DFT results

According to rVV10+SOC, the (110) facet of TiAuAl (I4mm) (4.1 Å slab) has a work function Φ of 4.6 eV.

At the HSE06 level, the (10-10) facet of La2Fe3 (P-3m1) (7.0 Å slab) (remark: doubtful) shows a work function Φ of 3.1 eV.

At the LDA level, the (101) facet of palladium monosulfide (P42/mmc) (15.1 Å slab) shows a work function Φ of 5.8 eV.

According to WC, the (010) facet of Fe2CoNi3 (Cmmm) (20.9 Å slab) has a work function Φ of 4.4 eV.

At the HSE06 level, the (001) facet of RhPt2 (I41/amd) (5.8 Å slab) shows a work function Φ of 5.4 eV.

At the LDA level, the (100) facet of CaIr2GaSi (P4/nmm) (6.2 Å slab) shows a work function Φ of 4.5 eV.

At the HSE06 level, the (110) facet of MgZr2Rh (P4mm) (4.6 Å slab) shows a work function Φ of 3.6 eV.

According to MS-B86bl, the (0001) facet of Ca3Mg4Y2 (P-3m1) (10.2 Å slab) has a work function Φ of 2.5 eV.

According to r2SCAN, a (110) thin film of Hf2Pt3Pd (≈7-Å-thick layer) has a work function Φ of 4.4 eV.

According to mBEEF, the (11-20) facet of Pt3CuAl6 (P3m1) (8.4 Å slab) has a work function Φ of 4.9 eV.

According to HSE12s, the (110) facet of Fe3Co2Pt4Ni (Pmm2) (8.6 Å slab) has a work function Φ of 4.7 eV.

At the BEEF-vdW level, the (111) surface of Cs2WBr6 (Fm-3m) (6.1 Å film) shows a work function Φ of 4.2 eV.

At the HISS level, a (010) thin film of HfIn2 (≈14-Å-thick layer) (remark: doubtful) shows a work function Φ of 3.9 eV.

According to mBEEF, the (100) surface of WNi3 (I4/mmm) (7.1 Å film) has a work function Φ of 5.0 eV.

At the HSE06 level, the (001) surface of AuSn (Pnma) (5.6 Å film) (remark: doubtful) shows a work function Φ of 4.3 eV.

According to AM05, Si substituting for P in a sheet of RhPCl2 (1 in 9) (remark: doubtful) has a work function Φ of 6.4 eV.

According to PBEsol, the (10-11) facet of Au6Cu7 (R-3m) (4.2 Å slab) has a work function Φ of 5.0 eV.

According to PBEsol, the (10-10) facet of Mn6Ge2P (P-62m) (5.5 Å slab) has a work function Φ of 4.6 eV.

At the PBEsol level, the (11-20) facet of CoPd3 (R-3m) (8.1 Å slab) shows a work function Φ of 4.8 eV.

At the HSE06 level, the (100) facet of TiRhPtAu (I-4m2) (11.9 Å slab) shows a work function Φ of 4.5 eV.

At the r2SCAN+SOC level, the (110) surface of Y4RuCu3 (P4/mmm) (9.6 Å film) shows a work function Φ of 3.4 eV.

According to vdW-DF, a (110) film of CaScAu4 (about 10 Å thick) has a work function Φ of 3.4 eV.

At the r2SCAN level, the (100) surface of NbW2Mo4 (I4mm) (7.9 Å film) shows a work function Φ of 4.0 eV.

At the r2SCAN+D4 level, arsenic incorporated on the tellurium sublattice (site 3 of 5) in a sheet of In2Ga4Te5Se (on 1 of 15 sublattice sites) (remark: doubtful) shows a work function Φ of 5.3 eV.